Calculated properties

| compound | symmetry | functional | result |
|---|---|---|---|
| TiHf2O6 | Pbcn, No. 60 | r2SCAN meta-GGA | electronic dielectric constant 5.09; lowest zone-centre optical mode frequency 49 cm-1; max. Gamma-point phonon frequency (incl. LO/TO splitting) 805 cm-1 |
| Cs3As4OCl6F7 | P1 | HSE06 hybrid DFT | electronic dielectric constant 2.27; lowest zone-centre optical mode frequency 19 cm-1; max. Gamma-point phonon frequency (incl. LO/TO splitting) 812 cm-1 |
| MgSc(CN2)N | R3m | r2SCAN meta-GGA | electronic dielectric constant 4.84; lowest zone-centre optical mode frequency 146 cm-1; max. Gamma-point phonon frequency (incl. LO/TO splitting) 2284 cm-1 |
| BiAsO3 | P21/c, No. 14 | r2SCAN meta-GGA | electronic dielectric constant 5.03 |